Computed values

r²SCAN+U+rVV10 gives the (001) surface of V2Si2O8(OH)2·H2O [P-1] an ionization potential (IP) of 7.98 eV.